* dehydrated a-SiO₂ surface carrying free OH groups (1.4 per nm²) alongside strained, exposed Si atoms, C atom (bonded to 3 H and C) of intact adsorbed EtOH, coverage 0.69 per nm²: r2SCAN+rVV10 (remark: one small patch, and a learned potential made the glass; the surface is metastable, as it has a lower form) bond distance R(C–H) 1.09 Å, bond length d(C-C) 1.50 Å, z coordinate relative to the highest non-hydrogen atom of the slab without adsorbate 0.0 Å
* bare monoclinic HfO2(001), C atom (bonded to 3 H and C) of intact adsorbed EtOH, coverage 0.95 per nm²: r2SCAN+rVV10 (remark: the surface is metastable, as it has a lower form; at best metastable, as a reacted form is lower) bond distance R(C–H) 1.09 Å, bond length d(C-C) 1.51 Å, z coordinate relative to the highest non-hydrogen atom of the slab without adsorbate 2.7 Å
* clean α-Al₂O₃(0001), C atom (bonded to 3 H and Pt; one of 3 alike) of intact adsorbed Pt(MeCp)Me3, coverage 0.73 per nm²: r2SCAN+rVV10 bond distance R(C–H) 1.09 Å, bond distance R(C–Pt) 2.05 Å, z coordinate relative to the highest non-hydrogen atom of the slab without adsorbate 5.7 Å
* 0.25 ML O(hcp)/Ru(0001)-(2×2), C atom (in C6H5S; bonded to H and 2 C, and to Ru of the surface; C-C 1.44 to 1.45 Å, C-surface Ru 2.20 Å; one of 3 alike) of reacted PhSH (split into C6H5S (on O and Ru) and H (on Ru)), coverage 0.99 per nm²: r2SCAN+rVV10 (remark: other products may be lower) bond distance R(C–H) 1.08 Å, z coordinate relative to the highest non-hydrogen atom of the slab without adsorbate 1.1 Å
* Si(100)-(2×1):Cl with Cl–Si–Si–Cl dimers, C atom (in C6H10; bonded to 2 H and 2 C; one of 2 alike) of reacted 3-hexyne (turned into C6H10Cl (with Cl from the slab, on Si)), coverage 0.85 per nm²: r2SCAN+rVV10 (remark: other products may be lower) bond distance R(C–H) 1.09 Å, shortest C–C bond length 1.52 Å, maximum bond distance r_max(C–C) 1.53 Å, z coordinate relative to the highest non-hydrogen atom of the slab without adsorbate 1.0 Å
* bare (111)-oriented iridium surface, C atom (in CH; bonded to H, and to 3 Ir of the surface) of reacted CH2 (split into CH (on Ir) and H (on Ir)), coverage 0.98 per nm²: r2SCAN+rVV10 (remark: other products may be lower) bond distance R(C–H) 1.09 Å, distance from C to the nearest surface Ir atom 2.00 Å, longest adsorbate–surface C–Ir bond 2.03 Å, z coordinate relative to the highest non-hydrogen atom of the slab without adsorbate 1.3 Å